We ran r2SCAN on TaSi2 (space group No. 180) (C40 structure, (11-20)[0001] shear, all other stress components relaxed) and found that its ΔV/V0 at shear strain γ = 19.2% is 1.6 %, its ΔV/V0 at shear strain γ = 20.2% is 1.7 %, its ΔV/V0 at shear strain γ = 20.6% is 1.8 %, its ΔV/V0 at shear strain γ = 21% is 1.8 %, its ΔV/V0 at shear strain γ = 21.4% is 1.9 % and its ΔV/V0 at shear strain γ = 21.9% is 1.9 %.
When substitutional N on the O site in amorphous Ga-Zn-O (Ga:Zn = 2:1) (for EF at the conduction band minimum and ½N2 and ½O2 reservoirs, at the oxygen site formerly bound to gallium at 1.80 and 1.84 Å and zinc at 2.13 Å) is calculated with HSE06 (remark: a learned potential made the glass; not checked against measurements, and a related check on crystals missed; a single hole may be bound too weakly; one site in one model; includes a lasting rearrangement of the glass), the energy required to form the defect in charge state 0 is 4.33 eV.
We ran rev-vdW-DF2//r2SCAN+rVV10 on the reaction O-H* + InCp → O-In* + CpH (first ligand exchange) on (-111) surface of monoclinic HfO2, hydroxylated with 2.3 terminal and 2.3 bridging OH per nm² (lateral cell size 1.31 nm²) (remark: not checked against measurements) and found that its initial-state adsorption energy ΔE_ads (negative if energetically favourable) is -0.72 eV and its overall reaction energy at the most favourable site found (isolated reactants → isolated products) is -0.12 eV.
We ran DD-r2SCAN on a N monovacancy complexed with a Si atom occupying an Al lattice site (V_N–Si_Al) in AlN (total spin moment of 0 μB in the -2 charge state and 1 μB in the -3 charge state) (remark: one charge is never the lowest (negative U)) and found that its (-3/-2) triple acceptor level above the valence band is 5.48 eV and its (-3/-2) triple acceptor level below the conduction band is 1.17 eV.
We ran r2SCAN with a full core hole on an O atom (neighbours Ga at 1.83 Å (which has 4 O), Ga at 2.07 Å (5 O), In at 2.26 Å (6 O), In at 2.45 Å (6 O)) in amorphous mixed oxide of indium, gallium and zinc in the atomic proportions 4:1:1 (quenched, defect-free, sample ID 6, 1 eV broadening applied, energy calibrant: measured ZnO peak) (remark: such values missed their lab check; a learned potential made the glass) and found that its O K-edge absorption threshold (taken at a cross-section of 0.25 Mb) is 532.23 eV, its center of gravity of the O K-edge absorption from 528 to 548 eV is 538.37 eV, its oxygen K-edge absorption peak energy (1st of 4 peaks) is 533.9 eV, its energy of the 2nd of 4 peaks in the O K-edge XANES is 535.2 eV, its energy of the 3rd of 4 absorption maxima at the oxygen K edge is 537.9 eV and its E_peak (O K-edge XAS, peak 4 of 4) is 541.4 eV.
We ran r2SCAN on a Zn atom (bonded to 4 O; 3.89 Å from the defect) at an O vacancy (charge 0; the missing O was bonded to 3 In and 1 Zn; nearest metals In at 1.8 Å, In at 2.0 Å, Zn at 2.5 Å, In at 2.7 Å and In at 3.5 Å) in amorphous In-Zn mixed oxide with a molar In-to-Zn ratio of 1:3 (remark: not checked against measurements; a learned potential made the glass; it may ionize in a larger cell; with the core hole its sign may differ) and found that its initial-state Zn 1s core-level shift (CLS) from the mean Zn binding energy in the defect-free film is 0.19 eV and its Zn 1s binding energy shift in the initial-state approximation, relative to the same atom without the defect is 0.31 eV.
When a free-standing (101) film of 6 cation layers cut from tetragonal (P42/nmc) ZrO2 (indexed on a 3.6 × 3.6 × 5.2 Å cell, with 2 H2O taken up on each face, doped with 1 Si for Zr per 45 Å² cell, dopants in the outermost cation layer) is calculated with PBEsol on r2SCAN+rVV10 geometries (remark: not checked against measurements), the Si substitution energy referenced to α-cristobalite (taken up) and monoclinic ZrO2 (given off) is 0.180 eV per Si.
We ran RPBE on diffusion of N along the fcc Ir Σ5 (310)[001] symmetric tilt GB (remark: the same calculation in r2SCAN missed its lab check) and found that its segregation energy relative to the most stable site in bulk Ir (negative = favourable) is -1.42 eV.